low-density amorphous InGaZnO4 (5.53 g/cm³), O atom (bonded to 2 In and 1 Zn; 3.94 Å from the defect) at interstitial H (charge +1; as a hydroxyl; nearest metals Zn at 2.5 Å, Ga at 2.7 Å, In at 2.8 Å, Zn at 2.9 Å and Zn at 3.0 Å); HSE06 on r2SCAN geometries (remark: such values missed their lab check; a learned potential made the glass); electric quadrupole coupling constant C_Q of the O-17 nucleus 5.30 MHz